0.463 at.% P-substituted Ge (Fd-3m, impurity density 2.0×10²⁰ cm⁻³) (periodic dopants in charge state q = 0, undoped lattice parameters from r2SCAN, w/o SOC, CB edge taken as Ec(L)) was studied in r2SCAN meta-GGA (remark: not checked against measurements), where its Fermi level above the conduction band edge (undoped host with as many electrons in rigid bands) equals 0.211 eV and its density of states at the Fermi level (undoped host with as many electrons in rigid bands) equals 1.6e+21 per eV per cm³.
N-doped 4H-SiC (P6₃mc, 1.56% of C sites substituted, 7.6×10²⁰ cm⁻³) (ordered array of neutral impurities on quasi-cubic (k) sites, 4 nearest-neighbor Si, pure host's r2SCAN lattice, local symmetry 3m, spin-orbit coupling neglected) was studied in HSE06 on r2SCAN geometries (remark: not checked against measurements; another form is close in energy, and other methods may prefer it), where its Fermi level above the conduction band edge (undoped host with as many electrons in jellium) equals 0.291 eV.
Within r2SCAN meta-GGA, F-43m SiGe containing 2.2×10²⁰ cm⁻³ of P_Ge defects (0.926% of Ge sites) (ordered alloy, neutral dopants in a periodic supercell, undoped r2SCAN lattice parameters, without SOC) (remark: not checked against measurements) is found to have a Fermi level above the conduction band edge of 0.102 eV.
ZnO (P63mc) with Mo on 6.25% of the Zn sites (2.6×10²¹ cm⁻³) (periodic array of neutral dopants, at the undoped r2SCAN lattice, no spin-orbit coupling) was studied in LAK on r2SCAN geometries (remark: not checked against measurements), where its Fermi level above the conduction band edge (undoped host with as many electrons in jellium) equals 1.746 eV.
1.85 at.% As-substituted Si (Fd-3m, impurity density 9.2×10²⁰ cm⁻³) (regularly spaced neutral dopants, constrained to the pristine r2SCAN cell, no SO coupling) was studied in HSE06 on r2SCAN geometries (remark: not checked against measurements; the Fermi level is uncertain), where its Fermi level above the conduction band edge equals 0.269 eV.
Within HSE06 on r2SCAN geometries, In2O3 (Ia-3) with Ti on 6.25% of the In sites (1.9×10²¹ cm⁻³) (periodic array of neutral dopants, site beside 6 O, at the undoped r2SCAN lattice, site symmetry 2, no spin-orbit coupling) (remark: not checked against measurements; another form is close in energy, and other methods may prefer it) is found to have a Fermi level above the conduction band edge (undoped host with as many electrons in rigid bands) of 1.708 eV and a density of states at the Fermi level (undoped host with as many electrons in rigid bands) of 2.3e+21 per eV per cm³.
As-substituted Si (Fd-3m, dopant site fraction 3.12%, dopant density 1.5×10²¹ cm⁻³) (regularly spaced neutral dopants, constrained to the pristine r2SCAN cell, no SO coupling) was studied in LAK on r2SCAN geometries (remark: not checked against measurements), where its Fermi level above the conduction band edge equals 0.336 eV.
β-Ga2O3 (C2/m) with 5.56% Br occupancy of the O sublattice (N_Br = 3.2×10²¹ cm⁻³) (periodic array of neutral dopants, site beside 3 Ga (1 of them tetrahedral), at the undoped r2SCAN lattice, no spin-orbit coupling) was studied in r2SCAN meta-GGA (remark: not checked against measurements; forms that distort the whole host were lower), where its Fermi level above the conduction band edge (undoped host with as many electrons in jellium) equals 1.909 eV.
F-43m GaAs containing 8.1×10²⁰ cm⁻³ of Si_Ga defects (3.7% of Ga sites) (regularly spaced neutral dopants, constrained to the pristine r2SCAN cell, no SO coupling) was studied in TASK on r2SCAN geometries (remark: not checked against measurements; the sampled k-points may miss some valleys), where its Fermi level above the conduction band edge equals 0.687 eV.
heavily Te-doped GaN (P6₃mc) at a doping level of 9.2×10²⁰ cm⁻³ (2.08% of N replaced) (regularly spaced neutral dopants, constrained to the pristine r2SCAN cell, no SO coupling) was studied in LAK on r2SCAN geometries (remark: not checked against measurements), where its Fermi level above the conduction band edge (undoped host with as many electrons in rigid bands) equals 1.134 eV and its density of states at the Fermi level (undoped host with as many electrons in rigid bands) equals 1.7e+21 per eV per cm³.
Within HSE06 on r2SCAN geometries, β-Ga2O3 (C2/m) with 2.78% H occupancy of the O sublattice (N_H = 1.6×10²¹ cm⁻³) (ordered neutral dopants, 3 Ga neighbors (1 tetrahedral), undoped-host lattice (r2SCAN), site sym. m, w/o SOC) (remark: not checked against measurements; another form is close in energy, and other methods may prefer it) is found to have a Fermi level above the conduction band edge (undoped host with as many electrons in jellium) of 1.434 eV.
Si3Ge (P-4m2) with a substitutional Bi concentration of 7.5×10²⁰/cm³ (6.25% of Ge lattice sites) (ordered alloy, neutral dopants in a periodic supercell, undoped r2SCAN lattice parameters, without SOC) was studied in LAK on r2SCAN geometries (remark: not checked against measurements; the sampled k-points may miss some valleys), where its Fermi level above the conduction band edge (undoped host with as many electrons in jellium) equals 0.359 eV.